Computed values

- amorphous InGaZnO4 (cooled at 270 K/ps), In atom (neighbours O at 2.06, 2.07, 2.13, 2.16 and 2.24 Å; nearest metal Zn at 2.87 Å; 7.41 Å from the defect) at an O vacancy holding one H (charge 0; as H on metal; the missing O was bonded to 2 In and 2 Zn; nearest metals Zn at 1.7 Å, Zn at 1.7 Å, In at 2.7 Å, Ga at 3.0 Å and In at 3.2 Å): LAK on r²SCAN geometries (remark: a learned potential made the glass; the structure isn't a minimum in HSE06; it may ionize in a larger cell; this form is never the stable one in HSE06) net s spin on the atom (in its PAW sphere) 0.003 electrons, net p spin on the atom (in its PAW sphere) 0.003 electrons, net d spin on the atom (in its PAW sphere) 0.001 electrons